First-principles data

compound & functional & remark & result \\
\hline
surface reaction CH$_2$C(O)CHC(CH$_2$)O_ads → CH$_2$C(O)CHC(CH)O_ads + H_ads on single-crystal Mo(111) & harmonic transition-state theory on rev-vdW-DF2 & this method missed its lab check on barriers & log10(k$_f$/s⁻¹) at 200 °C 4.6; log10(k$_f$/s⁻¹) at 300 °C 6.1; log10(k$_f$/s⁻¹) at 400 °C 7.1; log10 of the backward rate constant in site⁻¹ s⁻¹ at 300 °C and unit coverages 5.1 \\
cyclo[C(CHC)CH(O)CHCCHCH]_ad + O_ad → cyclo[C(CHC)CH(O)CHCCCH]_ad + OH_ad on the (10-11) surface of Ru & harmonic transition-state theory on optB88-vdW//rev-vdW-DF2 & the same calculation in rev-vdW-DF2 missed its lab check on barriers & log10 of the forward rate constant in s⁻¹ at 200 °C, per site at unit coverages -6.8; log10 of the forward rate constant in s⁻¹ at 300 °C, per site at unit coverages -3.3; log10 of the forward rate constant in s⁻¹ at 400 °C, per site at unit coverages -0.9; log10 of the backward rate constant in site⁻¹ s⁻¹ at 300 °C and unit coverages 1.5 \\